Calculated properties

Sr2IrH5 [I4mm] (+3.6% uniaxial strain along [001], other dimensions held) was studied in evGW@r2SCAN, where its theoretical smallest direct gap equals 1.974 eV. kesterite Cu2ZnSnS4 (+2.4% biaxial strain parallel to (001), zero out-of-plane strain) was studied in revPBE0, where its theoretical smallest direct gap equals 1.869 eV. Within evGW@r2SCAN, Li3BrICl [Cc] (+0.75% isotropic strain within the (100) plane) is found to have a theoretical smallest direct gap of 7.596 eV. Within hybrid DFT (HSE06), InAl3Sb2As2 [Cm] (-0.8% isotropic strain within the (010) plane) is found to have a theoretical smallest direct gap of 0.713 eV, an energy relative to the unstrained cell of 1.384 meV/atom and a mean in-plane stress, positive in tension of -1.018 GPa. intermetallic HfAuIn [F-43m] (+2% isotropic strain within the (001) plane) was studied in DFT (PBEsol), where its theoretical smallest direct gap equals 0.635 eV. K4H2O2BrCl [Pm] was studied in LC-ωPBE, where its theoretical smallest direct gap equals 10.72 eV. Within PBEsol+D3, strontium magnesium oxide (SrMgO2) [P4/nmm] is found to have a theoretical smallest direct gap of 3.429 eV. gallium sulfide (Ga2S3) [Imm2] (-0.5% isotropic strain within the (001) plane) was studied in DFT (PBEsol), where its theoretical smallest direct gap equals 1.508 eV. In the lab, unstrained Ga2S3 (Cc) shows a band gap of 3.4 eV. Ga2AsSb [P-4m2] was studied in SCAN (remark: doubtful: the gap is so narrow that the bands may be crossed or inverted), where its theoretical smallest direct gap equals 0.121 eV. In the lab, GaAs0.5Sb0.5 (alloy, F-43m) shows a band gap of 0.81 eV. Al4PAs3 [R3m] (+1% isotropic strain within the (0001) plane) was studied in hybrid DFT (HSE06), where its theoretical smallest direct gap equals 2.736 eV. Within DSH, SrCaAsBr [R3m] is found to have a theoretical smallest direct gap of 2.500 eV. silver copper oxide (AgCu3O2) [P2] was studied in HSE12, where its theoretical smallest direct gap equals 2.145 eV. Within B3LYP, Si3GeSn2 [I-4m2] (+3% biaxial strain parallel to (001), zero out-of-plane strain) is found to have a theoretical smallest direct gap of 0.715 eV. Within hybrid DFT (HSE06), CdZnSi2As4 [I-4] (+2% biaxial strain parallel to (100), zero out-of-plane strain) is found to have a theoretical smallest direct gap of 1.389 eV, an energy relative to the unstrained cell of 8.808 meV/atom and a mean in-plane stress, positive in tension of 2.957 GPa. magnesium cadmium zinc oxide (MgCd2Zn4O7) [Cm] (-0.5% isotropic strain within the (001) plane) was studied in DFT (PBEsol), where its theoretical smallest direct gap equals 0.748 eV. Within PBE0, scandium aluminum nitride (Sc2AlN3) [I4/mmm] (+2% isotropic strain within the (001) plane) is found to have a theoretical smallest direct gap of 2.210 eV. Mg4TaVAs6 [Cm] was studied in revM11, where its theoretical smallest direct gap equals 5.484 eV. silver cadmium gallium telluride (AgCd2GaTe4) [I-42m] (+1% isotropic strain within the (001) plane) was studied in MS1, where its theoretical smallest direct gap equals 0.600 eV. MgGe4Se5 [C2/m] was studied in hybrid DFT (HSE06), where its theoretical smallest direct gap equals 0.813 eV. Within DFT-LDA, Sr6S5Se [C2/m] (+2.25% biaxial strain in the (001) plane) is found to have a theoretical smallest direct gap of 2.653 eV. Within DFT-LDA, RbK2TlBr4 [P2/m] (+3.6% biaxial strain in the (001) plane, other dimensions held) is found to have a theoretical smallest direct gap of 3.531 eV. LaHCl2 [P63/mmc] was studied in HSE06+D3(BJ), where its theoretical smallest direct gap equals 5.667 eV. Sn7STe6 [R-3m] was studied in CAM-B3LYP, where its theoretical smallest direct gap equals 2.158 eV. Within hybrid DFT (HSE06), Sc2GeSnO6 [R3] is found to have a theoretical smallest direct gap of 3.352 eV. Within optB88-vdW, calcium copper nitride (Ca2CuN2) [C2/m] is found to have a theoretical smallest direct gap of 0.293 eV. 8H-SiC [P63mc] was studied in DFT (r2SCAN), where its theoretical smallest direct gap equals 3.274 eV. In experiments on SiC (cubic, F-43m), the smallest direct gap is 6.0 eV (300 K). Within GW (G0W0 from HSE06), indium gallium aluminum telluride (In2GaAlTe4) [C2] is found to have a theoretical smallest direct gap of 1.577 eV. magnesium mercury sulfide (MgHgS2) [I-42d] was studied in SCAN, where its theoretical smallest direct gap equals 1.636 eV. Na2Ag3Br5 [C2/m] was studied in DFT (r2SCAN), where its theoretical smallest direct gap equals 2.222 eV. intermetallic NbPtGa [F-43m] (ε_[001] = +1%, uniaxial) was studied in hybrid DFT (HSE06), where its theoretical smallest direct gap equals 1.012 eV. Bi4Te4SeS [P2/m] was studied in vdW-DF2, where its theoretical smallest direct gap equals 0.340 eV. Within HSE12, cesium silver fluoride (Cs3AgF6) [P-1] (P = 4 GPa) (remark: doubtful: the cells may be in different spin or electronic states, so their differences needn't come from the stated change) is found to have a theoretical smallest direct gap of 2.947 eV.